According to LAK on r²SCAN geometries, an O atom (bonded to 1 In, 1 Ga and 2 Zn; 3.32 Å from the defect) at an O vacancy (charge 0; the missing O was bonded to 1 In and 3 Zn; nearest metals Zn at 1.6 Å, In at 1.7 Å, Zn at 1.8 Å, Zn at 2.8 Å and Zn at 3.3 Å) in amorphous InGaZnO4 (remark: such values missed their lab check; a learned potential made the glass; includes a lasting rearrangement of the glass) has a ¹⁷O QCC (C_Q) of -2.13 MHz.